| compound | space group | case | method | reciprocal of the direction-averaged inverse hole effective mass [m_e] | strain energy per atom [meV atom⁻¹] | uniaxial normal stress (compression negative) [GPa] |
|---|---|---|---|---|---|---|
| Mg4Sn3GeAs8 | No. 1 | +2% uniaxial strain along [001], other dimensions held | r²SCAN | 0.233 | 2.838 | 1.720 |